compound & symmetry & theory & result \\
\hline
Co2Zr2TaN5 & P1 & r²SCAN & mass per unit volume 7.85 g/cc; energy relative to competing phases 142 meV/atom; cohesive energy per atom 6.32 eV atom⁻¹; density of states at the Fermi level 0.15 per eV per atom \\
barium strontium copper sulfide BaSrCu₂S₃ & Pnma & r²SCAN & mass per unit volume 4.76 g/cc; energy relative to competing phases 48 meV/atom; cohesive energy per atom 4.39 eV atom⁻¹ \\
aluminum ruthenium oxide Al₂RuO₆ & Pnma & r²SCAN & mass per unit volume 4.48 g/cc; energy relative to competing phases 136 meV/atom; cohesive energy per atom 5.50 eV atom⁻¹; density of states at the Fermi level 0.14 per eV per atom \\
scandium manganese silicide ScMn₃Si & C2/m & r²SCAN & mass per unit volume 5.28 g/cc; energy relative to competing phases 127 meV/atom; cohesive energy per atom 3.96 eV atom⁻¹; density of states at the Fermi level 0.65 per eV per atom \\
L12 Pd₃Sn & Pm3̄m & r²SCAN & mass per unit volume 11.35 g/cc; energy relative to competing phases -41 meV/atom; cohesive energy per atom 4.39 eV atom⁻¹; density of states at the Fermi level 0.21 per eV per atom \\
cesium magnesium telluride Cs₂MgTe₂ & Ibam & r2SCAN+rVV10 & mass per unit volume 4.10 g/cc; energy relative to competing phases -32 meV/atom; cohesive energy per atom 2.97 eV atom⁻¹ \\
ZrAu₂AsP & P2₁/m & r2SCAN+rVV10 & mass per unit volume 11.05 g/cc; energy relative to competing phases 42 meV/atom; cohesive energy per atom 4.64 eV atom⁻¹; density of states at the Fermi level 0.29 per eV per atom \\
barium copper oxide Ba₄CuO₄ & Cmc2₁ & r²SCAN & mass per unit volume 6.13 g/cc; energy relative to competing phases 43 meV/atom; cohesive energy per atom 5.01 eV atom⁻¹; density of states at the Fermi level 0.02 per eV per atom \\